Relaxed structures from a DFT study of interstitial La at the 90° Shockley partial in Si (Fd-3m)

They can include metastable forms and reference structures, such as a clean host or a free molecule. Learned potentials proposed many of the starting structures, and made any amorphous part.

The defect in the dipole's cell (LaSi576, charge +1), relaxed in r2SCAN:
577
Lattice="18.8433 -18.9121 -0.0004 21.0148 18.9121 -0.0003 0 0 15.3992" pbc="T T T"
Si 16.473 -12.987 0.042
Si 23.094 -12.985 0.044
Si 18.685 -12.2 0.037
Si 25.266 -12.146 0.037
Si 11.936 -9.842 0.027
Si 7.476 -6.655 0.049
Si 9.706 -5.789 0.045
Si 30.739 3.483 0.041
Si 30.722 5.875 0.026
Si 32.979 6.671 0.04
Si 26.252 9.061 0.001
Si 28.492 9.858 0.03
Si 15.178 12.178 0.035
Si 21.76 12.212 0.036
Si 17.357 12.999 0.037
Si 23.975 13 0.046
Si 21.022 -16.148 0.096
Si 16.592 -15.346 0.081
Si 9.696 -3.372 0.066
Si 31.838 -2.866 0.059
Si 5.077 -2.747 0.105
Si 35.405 2.751 0.089
Si 8.651 2.901 0.127
Si 4.354 3.574 0.099
Si 17.273 15.351 0.089
Si 23.882 15.359 0.087
Si 19.45 16.167 0.089
Si 38.061 -0.379 0.163
Si 2.504 0.407 0.184
Si 35.83 0.407 0.216
Si 33.023 -0.863 0.272
Si 4.756 -0.391 0.256
Si 9.094 0.623 0.529
Si 11.359 0.632 1.424
Si 15.73 -0.395 1.692
Si 26.395 -3.614 1.845
Si 13.143 -3.474 1.823
Si 19.875 -3.548 1.836
Si 15.44 -2.741 1.821
Si 22.106 -2.745 1.836
Si 28.806 -0.573 1.77
Si 22.342 -0.391 1.782
Si 17.988 0.397 1.759
Si 24.582 0.409 1.77
Si 18.274 2.746 1.819
Si 24.931 2.75 1.839
Si 11.777 2.914 1.784
Si 13.989 3.603 1.803
Si 20.508 3.552 1.835
Si 14.052 5.942 1.843
Si 15.292 -9.847 1.926
Si 21.944 -9.849 1.92
Si 28.522 -9.789 1.869
Si 17.523 -9.061 1.917
Si 24.138 -9.045 1.912
Si 30.734 -6.766 1.864
Si 17.549 -6.697 1.877
Si 24.146 -6.706 1.876
Si 13.083 -5.856 1.878
Si 19.779 -5.907 1.873
Si 26.349 -5.943 1.86
Si 28.588 -2.88 1.863
Si 27.23 3.498 1.869
Si 20.625 5.91 1.87
Si 27.323 5.875 1.888
Si 16.258 6.708 1.866
Si 22.857 6.703 1.882
Si 9.689 6.806 1.861
Si 16.283 9.052 1.906
Si 22.897 9.066 1.918
Si 11.902 9.826 1.864
Si 25.128 9.85 1.931
Si 18.48 9.855 1.916
Si 17.717 -16.143 2.02
Si 19.91 -15.347 2.015
Si 13.096 -13.037 1.974
Si 19.795 -12.994 1.969
Si 15.324 -12.219 1.96
Si 21.991 -12.2 1.963
Si 10.816 -9.029 1.955
Si 10.827 -6.623 1.957
Si 32.915 -5.968 1.963
Si 6.321 -5.886 1.98
Si 32.862 -3.634 2.029
Si 6.252 -3.514 2.017
Si 35.015 -2.774 2.019
Si 8.47 -2.649 2.027
Si 31.964 2.641 2.022
Si 5.447 2.77 2.034
Si 34.199 3.496 1.995
Si 7.573 3.666 2.039
Si 7.512 5.998 1.968
Si 29.586 6.629 1.968
Si 29.609 9.036 1.956
Si 18.45 12.208 1.96
Si 25.11 12.22 1.965
Si 20.647 13.004 1.967
Si 20.55 15.359 2.012
Si 22.747 16.152 2.021
Si 1.447 -0.399 2.11
Si 34.684 -0.437 2.119
Si 39.065 0.415 2.111
Si 5.818 0.423 2.206
Si 8.095 -0.31 2.389
Si 32.299 0.268 2.355
Si 12.371 -0.303 3.417
Si 14.66 0.409 3.592
Si 27.786 0.351 3.619
Si 12.023 -2.646 3.739
Si 19.047 -0.402 3.698
Si 25.574 -0.409 3.707
Si 21.29 0.41 3.716
Si 14.992 2.753 3.72
Si 17.213 3.543 3.747
Si 10.776 3.764 3.733
Si 18.635 -9.847 3.847
Si 25.224 -9.826 3.841
Si 14.166 -9.056 3.846
Si 20.849 -9.055 3.84
Si 27.421 -9.052 3.798
Si 14.191 -6.674 3.807
Si 20.869 -6.699 3.803
Si 27.416 -6.735 3.786
Si 29.635 -6.057 3.785
Si 16.444 -5.907 3.797
Si 23.08 -5.899 3.798
Si 29.63 -3.756 3.771
Si 16.536 -3.543 3.754
Si 23.162 -3.546 3.767
Si 18.793 -2.755 3.758
Si 25.376 -2.762 3.758
Si 28.34 2.66 3.785
Si 21.585 2.759 3.76
Si 23.844 3.553 3.773
Si 17.321 5.9 3.787
Si 23.961 5.914 3.804
Si 10.782 6.07 3.773
Si 19.535 6.701 3.799
Si 26.215 6.683 3.821
Si 12.998 6.752 3.771
Si 13.001 9.073 3.791
Si 19.572 9.059 3.837
Si 15.199 9.844 3.833
Si 21.787 9.852 3.848
Si 21.021 -16.153 3.948
Si 16.561 -15.354 3.93
Si 16.46 -12.996 3.892
Si 23.089 -12.992 3.894
Si 18.675 -12.206 3.886
Si 25.26 -12.158 3.888
Si 11.928 -9.862 3.877
Si 7.479 -6.657 3.898
Si 9.707 -5.79 3.894
Si 9.699 -3.374 3.914
Si 35.365 2.744 3.947
Si 30.703 3.345 3.911
Si 4.351 3.569 3.949
Si 30.714 5.773 3.891
Si 32.947 6.647 3.892
Si 26.253 9.061 3.851
Si 28.494 9.856 3.882
Si 15.172 12.179 3.88
Si 21.759 12.212 3.886
Si 17.35 12.999 3.891
Si 23.975 12.998 3.896
Si 17.26 15.348 3.946
Si 23.882 15.358 3.938
Si 19.433 16.161 3.943
Si 31.756 -2.883 3.963
Si 5.077 -2.749 3.955
Si 37.954 -0.395 4.017
Si 2.507 0.404 4.04
Si 8.652 2.902 3.976
Si 4.759 -0.392 4.109
Si 35.688 0.392 4.085
Si 31.275 -0.613 4.357
Si 9.1 0.624 4.375
Si 29.008 -0.618 5.32
Si 11.363 0.634 5.271
Si 15.726 -0.395 5.545
Si 17.982 0.397 5.616
Si 24.564 0.417 5.635
Si 11.777 2.916 5.633
Si 28.522 -9.795 5.72
Si 30.737 -6.785 5.718
Si 17.55 -6.696 5.728
Si 24.153 -6.699 5.725
Si 13.082 -5.857 5.727
Si 19.78 -5.906 5.723
Si 26.358 -5.933 5.707
Si 26.407 -3.597 5.681
Si 13.142 -3.475 5.673
Si 19.875 -3.547 5.689
Si 28.618 -2.903 5.664
Si 15.438 -2.742 5.672
Si 22.105 -2.742 5.689
Si 22.333 -0.389 5.653
Si 18.273 2.744 5.67
Si 24.94 2.756 5.695
Si 27.241 3.506 5.709
Si 13.988 3.604 5.652
Si 20.507 3.552 5.688
Si 14.051 5.943 5.692
Si 20.625 5.91 5.72
Si 27.325 5.877 5.746
Si 16.256 6.71 5.715
Si 22.858 6.703 5.733
Si 9.69 6.802 5.712
Si 11.905 9.812 5.719
Si 13.094 -13.023 5.823
Si 19.791 -12.996 5.816
Si 15.321 -12.213 5.809
Si 21.988 -12.2 5.811
Si 15.293 -9.843 5.776
Si 21.945 -9.847 5.769
Si 17.523 -9.058 5.766
Si 10.814 -9.032 5.803
Si 24.14 -9.041 5.761
Si 10.827 -6.626 5.806
Si 32.914 -5.974 5.808
Si 6.324 -5.888 5.828
Si 7.513 5.996 5.818
Si 29.592 6.621 5.805
Si 29.611 9.028 5.804
Si 16.28 9.055 5.754
Si 22.899 9.064 5.767
Si 25.13 9.849 5.781
Si 18.479 9.853 5.766
Si 18.447 12.205 5.807
Si 25.113 12.218 5.813
Si 20.644 13.003 5.815
Si 17.705 -16.148 5.859
Si 19.901 -15.351 5.86
Si 32.854 -3.641 5.872
Si 6.256 -3.516 5.864
Si 34.99 -2.764 5.87
Si 8.474 -2.65 5.874
Si 1.425 -0.402 5.949
Si 39.026 0.406 5.934
Si 31.96 2.646 5.866
Si 5.452 2.769 5.882
Si 34.182 3.519 5.851
Si 7.576 3.665 5.889
Si 20.546 15.359 5.859
Si 22.744 16.151 5.869
Si 34.613 -0.422 6.021
Si 5.834 0.424 6.049
Si 8.106 -0.31 6.235
Si 32.327 0.308 6.202
Si 12.367 -0.303 7.268
Si 28.02 0.317 7.313
Si 14.654 0.41 7.443
Si 25.722 -0.397 7.482
Si 27.424 -9.048 7.647
Si 27.423 -6.729 7.633
Si 29.641 -6.049 7.631
Si 16.445 -5.904 7.647
Si 23.091 -5.889 7.645
Si 29.644 -3.745 7.603
Si 16.536 -3.541 7.604
Si 23.184 -3.534 7.612
Si 18.793 -2.753 7.609
Si 25.404 -2.741 7.594
Si 12.022 -2.646 7.589
Si 19.042 -0.4 7.555
Si 21.284 0.413 7.575
Si 28.387 2.658 7.605
Si 14.988 2.755 7.57
Si 21.589 2.762 7.613
Si 17.21 3.542 7.596
Si 23.85 3.557 7.623
Si 10.777 3.762 7.585
Si 17.32 5.897 7.633
Si 10.782 6.067 7.625
Si 12.999 6.746 7.624
Si 19.535 6.698 7.647
Si 13.003 9.066 7.646
Si 16.462 -12.992 7.738
Si 23.092 -12.99 7.741
Si 18.677 -12.203 7.734
Si 25.262 -12.155 7.736
Si 11.931 -9.851 7.727
Si 18.639 -9.843 7.695
Si 25.228 -9.822 7.69
Si 14.169 -9.05 7.696
Si 20.853 -9.05 7.689
Si 7.479 -6.658 7.747
Si 14.193 -6.67 7.657
Si 20.877 -6.692 7.651
Si 9.707 -5.79 7.743
Si 30.721 5.793 7.739
Si 23.961 5.917 7.657
Si 26.215 6.687 7.672
Si 32.951 6.663 7.741
Si 19.574 9.054 7.683
Si 26.253 9.063 7.704
Si 15.198 9.843 7.684
Si 21.788 9.85 7.695
Si 28.495 9.855 7.727
Si 15.169 12.178 7.728
Si 21.764 12.208 7.73
Si 17.346 13.001 7.735
Si 23.978 12.997 7.742
Si 21.026 -16.151 7.788
Si 16.566 -15.351 7.775
Si 9.698 -3.374 7.764
Si 31.775 -2.883 7.814
Si 5.083 -2.749 7.799
Si 35.369 2.751 7.783
Si 8.652 2.9 7.827
Si 30.725 3.377 7.752
Si 4.355 3.571 7.794
Si 17.247 15.352 7.785
Si 23.889 15.356 7.78
Si 19.427 16.158 7.788
Si 4.771 -0.392 7.944
Si 37.957 -0.397 7.864
Si 2.525 0.407 7.86
Si 35.686 0.394 7.917
Si 31.333 -0.605 8.21
Si 9.099 0.623 8.228
Si 29.069 -0.617 9.146
Si 11.36 0.633 9.124
Si 15.72 -0.394 9.396
Si 24.655 0.407 9.428
Si 26.425 -3.584 9.52
Si 13.141 -3.474 9.523
Si 19.884 -3.542 9.535
Si 28.642 -2.896 9.504
Si 15.436 -2.74 9.521
Si 22.118 -2.736 9.529
Si 22.391 -0.387 9.475
Si 17.973 0.4 9.466
Si 18.269 2.748 9.52
Si 24.963 2.751 9.535
Si 11.776 2.915 9.485
Si 27.267 3.489 9.537
Si 13.987 3.604 9.505
Si 20.503 3.555 9.536
Si 14.051 5.943 9.547
Si 15.298 -9.837 9.624
Si 21.951 -9.841 9.618
Si 28.522 -9.793 9.569
Si 17.529 -9.054 9.615
Si 24.146 -9.034 9.61
Si 30.738 -6.78 9.567
Si 17.555 -6.691 9.576
Si 24.162 -6.691 9.573
Si 13.082 -5.854 9.577
Si 19.786 -5.901 9.571
Si 26.368 -5.922 9.553
Si 20.623 5.912 9.571
Si 27.336 5.868 9.586
Si 29.596 6.633 9.648
Si 16.258 6.703 9.562
Si 22.855 6.705 9.583
Si 9.69 6.803 9.562
Si 16.286 9.044 9.597
Si 22.897 9.067 9.619
Si 11.905 9.816 9.57
Si 18.483 9.847 9.61
Si 25.128 9.852 9.631
Si 18.457 12.198 9.644
Si 17.726 -16.139 9.697
Si 19.917 -15.342 9.704
Si 13.102 -13.014 9.667
Si 19.801 -12.988 9.662
Si 15.329 -12.207 9.657
Si 21.996 -12.194 9.659
Si 10.816 -9.025 9.652
Si 10.827 -6.621 9.657
Si 32.918 -5.974 9.662
Si 6.323 -5.886 9.676
Si 32.858 -3.639 9.728
Si 6.254 -3.514 9.714
Si 34.999 -2.766 9.723
Si 8.472 -2.649 9.725
Si 39.102 0.421 9.734
Si 31.976 2.659 9.704
Si 5.449 2.77 9.731
Si 34.2 3.527 9.695
Si 7.574 3.665 9.739
Si 7.513 5.996 9.668
Si 29.611 9.037 9.654
Si 25.111 12.221 9.664
Si 20.653 12.997 9.658
Si 20.56 15.351 9.694
Si 22.755 16.149 9.708
Si 1.472 -0.399 9.771
Si 34.645 -0.42 9.874
Si 5.825 0.424 9.898
Si 8.099 -0.31 10.086
Si 32.346 0.323 10.071
Si 12.365 -0.303 11.12
Si 28.038 0.331 11.13
Si 25.738 -0.398 11.325
Si 14.652 0.409 11.295
Si 25.409 -2.741 11.433
Si 12.021 -2.646 11.44
Si 19.056 -0.4 11.39
Si 21.306 0.41 11.395
Si 14.989 2.753 11.421
Si 17.209 3.545 11.448
Si 10.775 3.763 11.435
Si 18.646 -9.835 11.544
Si 25.23 -9.819 11.54
Si 14.174 -9.045 11.545
Si 20.859 -9.044 11.538
Si 27.426 -9.042 11.497
Si 14.195 -6.665 11.506
Si 20.882 -6.687 11.5
Si 27.426 -6.721 11.483
Si 29.647 -6.042 11.484
Si 16.448 -5.901 11.495
Si 23.096 -5.886 11.493
Si 29.649 -3.734 11.454
Si 16.539 -3.539 11.452
Si 23.187 -3.53 11.455
Si 18.797 -2.751 11.453
Si 28.405 2.666 11.454
Si 21.589 2.76 11.454
Si 23.849 3.549 11.457
Si 17.319 5.901 11.487
Si 23.962 5.912 11.502
Si 10.781 6.069 11.476
Si 19.533 6.702 11.499
Si 26.216 6.682 11.51
Si 12.997 6.753 11.477
Si 13 9.076 11.501
Si 19.572 9.059 11.535
Si 15.206 9.826 11.526
Si 21.787 9.853 11.547
Si 21.025 -16.149 11.64
Si 16.601 -15.333 11.618
Si 16.479 -12.977 11.584
Si 23.092 -12.988 11.591
Si 18.691 -12.193 11.582
Si 25.263 -12.153 11.586
Si 11.935 -9.844 11.575
Si 7.476 -6.652 11.597
Si 9.706 -5.788 11.593
Si 9.696 -3.372 11.616
Si 35.881 0.43 11.642
Si 35.416 2.766 11.61
Si 30.747 3.402 11.584
Si 4.354 3.572 11.646
Si 30.729 5.814 11.583
Si 32.965 6.671 11.588
Si 26.253 9.062 11.55
Si 28.491 9.862 11.574
Si 15.189 12.154 11.561
Si 21.762 12.211 11.583
Si 17.365 12.982 11.574
Si 23.976 13 11.594
Si 17.285 15.329 11.611
Si 23.885 15.359 11.632
Si 19.458 16.151 11.623
Si 31.788 -2.883 11.682
Si 5.079 -2.748 11.651
Si 38.085 -0.395 11.656
Si 2.516 0.407 11.717
Si 8.65 2.902 11.677
Si 4.764 -0.391 11.798
Si 31.352 -0.601 12.086
Si 9.093 0.623 12.079
Si 28.941 -0.641 13.015
Si 11.357 0.633 12.975
Si 15.729 -0.395 13.242
Si 22.374 -0.389 13.313
Si 17.986 0.397 13.308
Si 24.631 0.403 13.261
Si 11.775 2.914 13.334
Si 28.523 -9.787 13.421
Si 30.738 -6.756 13.429
Si 17.556 -6.687 13.425
Si 24.156 -6.696 13.424
Si 13.083 -5.854 13.427
Si 19.787 -5.9 13.419
Si 26.363 -5.93 13.406
Si 26.395 -3.595 13.371
Si 13.143 -3.473 13.373
Si 19.884 -3.542 13.382
Si 28.612 -2.921 13.358
Si 15.439 -2.741 13.37
Si 22.117 -2.739 13.376
Si 18.273 2.746 13.368
Si 24.94 2.747 13.379
Si 27.236 3.493 13.36
Si 13.987 3.603 13.354
Si 20.508 3.553 13.382
Si 14.052 5.942 13.394
Si 20.624 5.911 13.419
Si 27.326 5.873 13.432
Si 16.257 6.709 13.417
Si 22.857 6.703 13.43
Si 9.69 6.807 13.413
Si 11.901 9.834 13.427
Si 13.129 -12.987 13.514
Si 19.799 -12.989 13.515
Si 15.352 -12.191 13.508
Si 21.995 -12.195 13.511
Si 15.306 -9.826 13.473
Si 21.949 -9.843 13.469
Si 10.817 -9.025 13.502
Si 17.535 -9.047 13.465
Si 24.145 -9.037 13.46
Si 10.827 -6.62 13.507
Si 32.942 -6.013 13.489
Si 6.321 -5.886 13.528
Si 35.044 -2.811 13.547
Si 32.066 2.73 13.502
Si 34.279 3.562 13.544
Si 7.513 5.999 13.518
Si 29.583 6.645 13.482
Si 29.607 9.047 13.501
Si 16.283 9.053 13.456
Si 22.897 9.065 13.468
Si 18.482 9.853 13.466
Si 25.128 9.85 13.479
Si 18.454 12.205 13.505
Si 25.11 12.22 13.514
Si 20.65 13.003 13.514
Si 17.723 -16.14 13.555
Si 19.915 -15.344 13.559
Si 32.899 -3.694 13.554
Si 6.251 -3.514 13.566
Si 8.47 -2.648 13.576
Si 1.461 -0.396 13.637
Si 34.998 -0.449 13.603
Si 32.845 0.394 13.562
Si 39.084 0.418 13.61
Si 5.447 2.771 13.583
Si 7.573 3.667 13.59
Si 20.556 15.358 13.555
Si 22.752 16.153 13.564
Si 5.818 0.424 13.753
Si 8.094 -0.31 13.938
Si 12.368 -0.303 14.968
Si 27.791 0.266 15.116
Si 14.658 0.409 15.142
Si 25.569 -0.453 15.213
Si 19.056 -0.4 15.239
Si 21.305 0.41 15.246
Si 27.435 -9.024 15.347
Si 27.443 -6.696 15.336
Si 29.659 -5.964 15.341
Si 16.448 -5.902 15.345
Si 23.08 -5.904 15.345
Si 23.157 -3.553 15.311
Si 29.644 -3.628 15.337
Si 16.54 -3.54 15.301
Si 18.798 -2.752 15.303
Si 25.379 -2.796 15.306
Si 12.022 -2.646 15.29
La 30.599 0.543 15.265
Si 28.292 2.683 15.305
Si 14.991 2.753 15.269
Si 21.589 2.759 15.305
Si 17.212 3.543 15.296
Si 23.848 3.551 15.311
Si 10.775 3.764 15.284
Si 17.321 5.899 15.336
Si 10.782 6.069 15.324
Si 19.535 6.701 15.349
Si 12.999 6.75 15.323
Si 13.004 9.072 15.345
Si 18.639 -9.843 15.396
Si 25.236 -9.809 15.391
Si 20.852 -9.054 15.389
Si 14.176 -9.047 15.396
Si 14.195 -6.666 15.356
Si 20.868 -6.699 15.35
Si 23.96 5.913 15.351
Si 26.214 6.682 15.363
Si 19.573 9.058 15.387
Si 15.202 9.843 15.386
Si 21.787 9.852 15.397
